Computed values

fluorite CaF₂, Hᵢ-Fᵢ pair, trigonal C_3v center, charge q = 0 | HSE06 at r²SCAN's lattice | distance H···F (to the nearest acceptor that the defect's H faces): 1.323 Å | bond length F-H (at the defect): 0.987 Å
amorphous HfAl2O5, one N2 molecule, at one cell's bottleneck, in a ring of 4 Al, 1 Hf and 5 O atoms, centred 1.92 Å from the nearest atom of the undisturbed glass, closest contact N to Hf 2.29 Å | r²SCAN+rVV10 (remark: not checked against measurements; a learned potential made the glass; for the intact gas, which may also react with the glass; counted from a lower form of the glass) | barrier to diffusion (highest point of the easiest path through the glass, relative to the lowest site): 2.46 eV
H-terminated Ge(111) with one H per top-layer Ge atom, etch step (*Ge)3Ge(NH2) + HCl(g) → (*Ge)2GeCl(NH2) + *GeH (HCl breaking the Ge-Ge back bond), 1.25 nm² slab cell | HSE06-D3(BJ)//r²SCAN+rVV10 (remark: not checked against measurements) | reaction energy (from the separated reactants to the product): 0.33 eV
near-interface V_O–H defect in the HfO₂/GaN(0001) stack, 0.8 Å into amorphous HfO₂ from interface 1 (Ga face, (0001), of GaN) | HISS (remark: one site in one model; the passivant doesn't stay bonded at the defect; includes a wider rearrangement of the stack; the same calculation in HSE06 missed its lab check) | transition level above valence band of GaN (+3/+1): 1.83 eV
CN* ⟶ C* + N* on Ni₂Al₃(101̄1) with Al termination | RPBE//rev-vdW-DF2 (remark: not checked against measurements) | reaction energy (each species adsorbed separately): -1.80 eV
rock salt Al0.67Sc0.33N with As on 4.17% of the anion sites, stress-free, one quasi-random Al32Sc16N46As2 cell | DFT-r2SCAN (remark: the same calculation in r2SCAN+rVV10 missed its lab check) | energy relative to the wurtzite phase: 241.2 meV per formula unit
amorphous In-Ga-Zn oxide (In:Ga:Zn = 10:1:1), O atom (bonded to 3 In; 3.05 Å from the defect) at an O vacancy (charge 0; the missing O was bonded to 3 In and 1 Ga; nearest metals Ga at 1.7 Å, In at 1.9 Å, In at 2.4 Å, In at 2.9 Å and In at 3.5 Å) | DFT-r2SCAN (remark: such values missed their lab check; a learned potential made the glass) | quadrupole coupling C_Q of ¹⁷O: 4.10 MHz | field-gradient asymmetry η: 0.70
zircon-type HfSiO₄, Hᵢ-V_O pair, charge -1, atom: Hf with 1 H at 1.92 Å and 7 O at 2.15 to 2.53 Å, 1.8 Å from the defect | DFT-r2SCAN (remark: the vacancy's electrons may be shared out unevenly) | Bader charge of Hf (ground state): 2.50 e | change in the Bader charge of Hf (from the perfect crystal): -0.24 e
Si, Niᵢ-Se_Si pair, charge +1, spin 1/2, about Cs symmetry, nucleus: Si with 3 Si at 2.33 to 2.34 Å and 1 Se at 2.49 Å, with the most spin | r²SCAN on HSE06 geometries (remark: probably depends on the cell's size) | net spin on the atom (in its Voronoi cell): 0.134 electrons
anatase TiO₂ (I41/amd) doped with H on 0.781% of the O sites (4.6×10²⁰ cm⁻³), periodically repeated neutral dopants, lattice constants fixed at the undoped r2SCAN values, no SOC | DFT-r2SCAN (remark: not checked against measurements) | dopant scattering potential for electrons (rms matrix element times cell volume, between states 0.66 Å⁻¹ apart and 0.12 eV from the band edge): 11 eV Å³
amorphous In-Ga oxide (In:Ga = 1:5), O atom (bonded to 3 Ga; 3.31 Å from the defect) at an O vacancy (charge 0; the missing O was bonded to 1 In and 2 Ga; nearest metals Ga at 1.4 Å, In at 1.7 Å, Ga at 2.6 Å, Ga at 3.5 Å and Ga at 3.5 Å) | DFT-r2SCAN (remark: such values missed their lab check; a learned potential made the glass; includes a lasting rearrangement of the glass) | quadrupole coupling C_Q of ¹⁷O: 5.02 MHz | field-gradient asymmetry η: 0.55
β-Si₃N₄(0001) with respective NH₂ and NH surface densities of 6.0 and 6.0 nm⁻², reaction N-Ti(NMe2)3* + NH3 + NH3 → N-Ti(NH2)(NMe2)2* + HNMe2 + NH3 (co-reactant's ligand exchange; following N-H* + Ti(NMe2)4 → N-Ti(NMe2)3* + HNMe2; the grafted Ti is bonded to one NH of the surface), A_cell = 1.50 nm² | HSE06-D3(BJ)//r²SCAN+rVV10 with a CCSD(T) cluster correction (remark: not checked against measurements) | co-adsorption energy of both molecules before reaction (negative if bound): -0.68 eV | reaction energy (from the separated reactants to the separated products): 0.11 eV | reaction energy (from the separated reactants to the adsorbed products, before desorption): -0.30 eV | desorption energy of both gaseous products: 0.41 eV
homogeneous gas reaction in which SiH₂I₂ and SiCl(CH₃)₃ swap ligands to yield SiHClI₂ and SiH(CH₃)₃ | PBE0-D3(BJ)//ωB97X-D3(BJ) (remark: not checked against measurements) | activation enthalpy at 298 K (from separated reactants, singlet path): 158.5 kJ/mol
reaction Mo(CH2CHCH2)Cp(CO)2* → Mo(CH2CHCH2)Cp(CO)* + CO* on Mo(110) precovered with 9.1 CO per nm², slab cell with a surface area of 1.75 nm² | r²SCAN+rVV10//rev-vdW-DF2 (remark: the same calculation in rev-vdW-DF2 missed its lab check on clean surfaces' barriers; any barrier to entering the layer is left out) | energy of the transition state relative to the gas-phase reactant: -1.97 eV
amorphous In-Ga-O with In:Ga = 2:1, sample 8, generated by quenching, no defect introduced | HSE06 ΔSCF on r²SCAN geometries (remark: such values missed their lab check; a learned potential made the glass) | change in the mean binding-energy difference O 1s less In 3d (relative to crystalline In2O3): 0.03 eV | change in the mean binding-energy difference O 1s less Ga 2p (relative to crystalline β-Ga2O3): -0.39 eV
structurally amorphous Ru₇₂Ta₁₈N₁₀, liquid-quenched | DFT-PBEsol (remark: a learned potential made the glass) | density: 12.9 g/cm³
pristine β-Ga₂O₃(010), reaction Ga* + 3 HCl(g) + 2 N2H4(g) → Ga vacancy holding 3 H + GaCl3(N2H4)2(g) at a top Ga atom (originally bonded to 3 O), 1.37 nm² slab cell | rev-vdW-DF2//r²SCAN+rVV10 (remark: not checked against measurements; the surface is metastable, as it has a lower form) | overall reaction energy per atom removed: -5.94 eV
β-ZrF₄(100) surface, ligand transfer F* + Ga(CH3)3 → CH3* + GaF(CH3)2, which hands CH3 to a top Zr atom (originally bonded to 6 F), 1.54 nm² slab cell | r²SCAN+rVV10 | length of the new C-Zr bond in the product: 2.17 Å
Se-substituted AlAs (F-43m, 1.56% Se occupancy on the As site, 3.4×10²⁰ cm⁻³), periodically repeated neutral dopants, lattice constants fixed at the undoped r2SCAN values, no SOC | DFT-r2SCAN (remark: not checked against measurements) | number of free electrons per dopant: 1
hydroxylated bixbyite Y2O3(111), with 3.1 bridging OH per nm², surface O atom (bonded to 3 Y, and to Mo of the adsorbate; 0.5 Å below the adsorbate-free surface's top heavy atom) beside reacted MoO2Cl2 (split into ClMoO2 (on O and Y) and Cl (on Y)), coverage 0.52 per nm² | r²SCAN ΔSCF on r²SCAN+rVV10 geometries (remark: its lab check passed, but had no case like this; other products may be lower) | core-level O 1s binding energy (from the vacuum level of the adsorbate-free surface, calibrated to one measured line): 533.67 eV | core-level O 1s binding-energy shift (relative to the substrate's own line): 0.78 eV | initial-state part of the O 1s shift (relative to the substrate's own line): 0.84 eV | final-state (screening) part of the O 1s shift (relative to the substrate's own line): -0.06 eV
AlN, Ge_Al-Be_Al pair, charge +1, spin 1/2, about C1 symmetry, nucleus: N with 4 Al at 1.89 to 1.90 Å, 2.89 Å from the atom with the most spin | DFT-HSE06 | principal ¹⁴N hyperfine value (smallest in size): 0.90 MHz | principal ¹⁴N hyperfine value (middle in size): 0.94 MHz | principal ¹⁴N hyperfine value (largest in size): 8.66 MHz | core-polarization part of the isotropic ¹⁴N hyperfine coupling: -2.42 MHz
elementary step Al(N(CH₃)₂)3* + ZrF₄* → Al(N(CH₃)₂)3F* + ZrF₃* over the Al-terminated D023 ZrAl₃(110) slab | RPBE//rev-vdW-DF2 (remark: this method puts whole depositions too far uphill) | reaction energy (each species adsorbed separately): 0.88 eV
Si–N bond cleavage in Si(CH₃)(NH₂)₂-NHSiH₃ (SiCN cluster model) by HF with H₃PO₄ in aqueous solution, 3 extra explicit H2O, [preassociated etchant] = 1 M, associative mechanism | B3LYP-D4/C-PCM (remark: this method missed its lab check; probably overstates the barrier, as another protonated group would leave first; another of the molecules may react from a side branch more easily; ωB97M-V's Si-N barriers are far below those from measured etch rates) | Gibbs energy rise at 25 °C (between the two points that set ωB97M-V's barrier): 43.3 kJ/mol
HfZrO4 (space group Pc), Ga on Hf's site next to W on Hf's site, polar orthorhombic phase, Hf and Zr in alternate (001) planes, charge 0, spin 1/2, about C1 symmetry, nucleus: W with 7 O at 1.89 to 2.28 Å, part of the defect and with the most spin | DFT-HSE06 (remark: transition-metal guests' couplings missed their lab check; much of the isotropic part may be the PAW potential's error; the PAW potential made test molecules' isotropic parts too large; the orbital term is left out, and may be large; the isotropic part lacks core polarization; in a test radical the isotropic part was over 25% off the all-electron value) | principal ¹⁸³W hyperfine value (smallest in size): -134 MHz | principal ¹⁸³W hyperfine value (middle in size): -152 MHz | principal ¹⁸³W hyperfine value (largest in size): -250 MHz
amorphous La2O3, one He atom, at one cell's lowest site, centred 2.63 Å from the nearest atom of the undisturbed glass, closest contact He to O 2.67 Å | r²SCAN on r²SCAN+rVV10 geometries (remark: not checked against measurements; a learned potential made the glass; a structure isn't fully relaxed) | solution energy (from the free gas, negative if bound): 0.14 eV
MgO (space group Fm-3m), Os on Mg's site, charge +2, spin 1, about D4h symmetry, nucleus: Mg with 6 O at 2.04 to 2.17 Å, 3.04 Å from the atom with the most spin, mean of 8 alike | DD-PBE0 on HSE06 geometries | quadrupole coupling eQVzz/h of ²⁵Mg: -2.44 MHz | net spin on the atom (in its Voronoi cell): 0.002 electrons
atomic H on mixed-terminated (Al/Rh) RhAl(110) precovered with 8.9 CH₃ species per nm², slab cell with a surface area of 1.01 nm² | rev-vdW-DF2 | net Bader charge on the adsorbate: -0.30 e | work function change on adsorption: -0.07 eV | highest harmonic wavenumber of the adsorbate: 1390 cm-1
TiN (space group Fm3̄m), vacancy-assisted Bi migration, substitutional on the N site, paired with V_N | DFT-r2SCAN (remark: not checked against measurements; activation energies built on it missed their lab check) | migration barrier (in all three dimensions): 3.02 eV | top of the highest hop in which the guest moves (above the lowest guest-vacancy pair): 2.08 eV
m-HfO₂, Hᵢ-Ba_Hf pair, charge state -1 | DFT-r2SCAN (remark: such values missed their lab check, which had only other elements) | initial-state Hf 4f binding-energy shift from the perfect crystal (one atom 2.6 Å from the defect's centre): -0.19 eV | initial-state Hf 4f binding-energy shift from the perfect crystal (one atom 2.9 Å from the defect's centre): 0.01 eV | initial-state Hf 4f binding-energy shift from the perfect crystal (one atom 3.2 Å from the defect's centre): -0.25 eV | initial-state Hf 4f binding-energy shift from the perfect crystal (one atom 4.1 Å from the defect's centre): -0.22 eV
Si₃Ge (space group P-4m2) in which Sb replaces 1.56% of the Ge atoms (1.9×10²⁰ cm⁻³), ordered alloy, periodic dopants in charge state q = 0, undoped lattice parameters from r2SCAN, w/o SOC | DFT-r2SCAN (remark: the same calculation in HSE06 missed its lab check) | optical effective mass along c (undoped host with as many electrons in rigid bands): 0.311 m_e | optical effective mass perpendicular to c (undoped host with as many electrons in rigid bands): 0.581 m_e
the gas-phase abstraction IrH(CO)4 + NH2 → Ir(CO)4 + NH3 | ωB97X-D3(BJ) | reaction entropy at 298 K and 1 bar: -2.8 J/(mol K) | zero-point contribution to the reaction enthalpy: 17.2 kJ/mol
SiO₂ on a 4H-SiC(11̄00) substrate, O atom (bonded to 2 Si at 1.63 to 1.64 Å with an angle of 157°; 2.2 Å from the defect's centre; 3.5 Å into the amorphous SiO2 from the interface) at an O vacancy (charge 0; 2.6 Å into the amorphous SiO2 from the interface) in a stack | r²SCAN ΔSCF on HSE06 geometries (remark: atoms' shifts narrowly missed their lab check; one small model of the interface) | core-level O 1s binding-energy shift (relative to the same atom without the defect): -0.21 eV